First-principles data

amorphous InGaZnO4 (cooled at 3 K/ps), O atom (neighbours Ga at 1.93 Å (which has 4 O), Ga at 1.98 Å (5 O), Zn at 2.06 Å (4 O), In at 2.33 Å (6 O); 2.44 Å from the defect) at an O vacancy (charge 0; the missing O was bonded to 1 In, 1 Ga and 2 Zn; nearest metals Zn at 1.4 Å, Zn at 1.7 Å, In at 2.3 Å, Ga at 2.7 Å and Ga at 3.1 Å) / LAK with a full core hole on r²SCAN geometries (remark: such values missed their lab check; a learned potential made the glass; includes a lasting rearrangement of the glass) / shift of the onset of the O K-edge absorption (relative to the same atom without the defect): -0.14 eV / shift of the centroid of the O K-edge absorption (relative to the same atom without the defect): -0.30 eV